* one Bi interstitial in organosilicate glass (SiCOH) with one CH3 per Si, charge q = 0, average of all cells: r²SCAN (remark: the glass is a bond-switching model) QTAIM charge of Bi at the start of migration 0.27 e, total magnetization at the starting point of the migration path 1.7 μ_B, nearest-neighbor distance of Bi in the initial state of migration 2.54 Å, distortion energy of the amorphous matrix in the initial state of migration 2.82 eV
* otherwise H-saturated Si(110) surface, band of the umbrella of GeH3 bonded to Si (one mode per cell) at the reacting site after the step GeH4(g) → GeH3* + H* (at two bonded surface atoms (bare Si and bare Si)), cell area 1.3 nm²: r²SCAN+rVV10 (remark: not checked against measurements; this method's intensities are noisy on Si and Ge, and weak ones by twofold or more; the product may have lower forms) IR intensity per cell from the dynamic dipole normal to the surface 80 km/mol
* cyclo[C(CHCH)CHCHCHCH](ads) + O(ads) → cyclo[C(CHC)CHCHCHCH](ads) + OH(ads) on Ru(10-11): RPBE//rev-vdW-DF2 barrier height from the separately adsorbed reactants 1.46 eV
* α-quartz silica, carbon incorporated on the silicon sublattice paired with interstitial copper, charge +1, C2 symmetry, local vibrational mode: the highest of 4: RPBE at r²SCAN's lattice (remark: its lab check passed, but had no case like this; the structure may be metastable in r2SCAN; may lie within the host's longitudinal optical band) ω_harm 1197 cm^-1
* AlN(0001), with NH2 on three in four of the top Al atoms and NH3 on the rest, surface Al atom (bonded to 3 N, and to Cl of the adsorbate; 1.9 Å below the adsorbate-free surface's top heavy atom) beside reacted Si2Cl6 (split into Cl5H2NSi2 (with NH2 from the slab, with no bond to the surface) and Cl (on Al)), coverage 1.00 per nm²: HSE06 ΔSCF on r²SCAN+rVV10 geometries (remark: its lab check passed, but had no case like this; the slab has an unscreened polarization field; the slab's own field lowers the top's lines by roughly 0.55 eV against the substrate's; other products may be lower) Al 2p3/2 binding energy shift relative to the substrate peak 0.16 eV
* hydroxylated (-111) face of monoclinic-phase HfO2 bearing 2.3 terminal and 2.3 bridging OH groups per square nanometer, Br atom (in Br2HHfO; bonded to Hf, and to Hf of the surface; one of 2 alike) of the adsorbed product of the step O-HfBr3* + H2O → O-HfBr2(OH)* + HBr (earlier: HfBr4 binds at O-H and loses Br as HBr), 0.76 nm⁻² coverage: PBEsol ΔSCF on r²SCAN+rVV10 geometries (remark: not checked against measurements; the product may have lower forms) Br 3d5/2 binding energy minus that of Br bonded to Hf in gaseous HfBr4 -2.25 eV
* amorphous In-Ga-Zn-O (In:Ga:Zn = 3:1:2), Zn atom (neighbours O at 1.95, 1.97, 2.06 and 2.10 Å; nearest metal In at 2.94 Å; 4.24 Å from the defect) at interstitial H (charge 0; as H on metal; nearest metals Zn at 1.8 Å, In at 2.3 Å, In at 2.8 Å, Zn at 3.0 Å and Ga at 3.1 Å): LAK on r²SCAN geometries (remark: a learned potential made the glass; the structure isn't a minimum in HSE06; the isotropic part lacks core polarization; this form is never the stable one in HSE06) isotropic ⁶⁷Zn hyperfine coupling constant 8.1 MHz, ⁶⁷Zn hyperfine tensor eigenvalue closest to zero 7.0 MHz, ⁶⁷Zn HFC tensor principal value of intermediate magnitude 7.4 MHz, largest-magnitude principal component of the zinc-67 hyperfine interaction 9.8 MHz
* low-density a-InGaZnO4 (ρ = 4.75 g/cm³), In atom (bonded to 6 O; 2.97 Å from the defect) at interstitial H (charge +1; as a hydroxyl; nearest metals Zn at 2.4 Å, Ga at 2.5 Å, Ga at 2.6 Å, In at 2.8 Å and In at 3.0 Å): HSE06 on r²SCAN geometries (remark: such values missed their lab check, which had only other elements; a learned potential made the glass; includes a lasting rearrangement of the glass; the sign means little, as η is near 1) ¹¹⁵In quadrupolar coupling constant C_Q 254 MHz
* Cu3Au-type TaIr3, r²SCAN geometry: LAK + Boltzmann transport with a constant mean free path (remark: the same calculation in r2SCAN missed its lab check) apparent carrier density 1/(e·abs(⟨R_H⟩)) at 295 K 18.5 ×10²² cm⁻³, Hall-effect mobility at 295 K per nm of carrier mean free path 0.231 cm²/Vs
* polar orthorhombic (Pca21) Hf0.5Zr0.5O2 with Mg on 6.25% of the cation sites and compensating vacancies on 3.12% of the O sites, cell and ions relaxed to zero stress, single Hf15Zr15Mg2O62 SQS cell: HSE06 (remark: not checked against measurements) orientationally averaged ε_∞ 4.42
* Ta5 cluster on W(110), most favorable lying-down configuration: r²SCAN+rVV10 smallest Ta-Ta separation within the cluster 2.75 Å, nearest-neighbor distance to a surface W atom 2.56 Å, cluster net charge from Bader analysis 1.07 e, total Hirshfeld spin moment of the cluster 1.6 μ_B, adhesion energy of the cluster to the support, without cluster relaxation energy (positive = attractive) 24.46 eV
* gaseous Ga(NEt2), name: (diethylamido)gallium: B2GP-PLYP-D3(BJ)//ωB97X-D3(BJ) (remark: not checked against measurements) adiabatic IP 7.26 eV